Q: What does rev-vdW-DF2//r²SCAN+rVV10 give for aniline adsorbed on hydroxylated α-Al2O3(0001), with 5.1 terminal OH and 5.1 bridging OH per nm² (coverage 0.73 per nm², reacted: C6H8N (with H from the surface, unbound)) (remark: not checked against measurements; other products may be lower)?
A: The reactive adsorption energy from the gas (negative if exothermic) is -1.69 eV.

Task: estimate the HSE06-D3//r²SCAN+rVV10 result for OH adsorbed on GaN(101̄0) with one NH₂ on each top Ga and one H on each top N (coverage 1.01 per nm², reacted: its O on 1 Ga, H2N came loose from the slab, and in the surface 1 Ga-N bond opened) (remark: not checked against measurements; other products may be lower).
Answer: reactive adsorption energy from the gas (negative if exothermic) -1.21 eV